First-principles data

| Formula | Space group | Case | Theory | Calculated min. direct gap [eV] |
|---|---|---|---|---|
| MgZn4SSe4 | R3m | +1.5% biaxial strain in the (10-10) plane | PBEsol | 1.221 |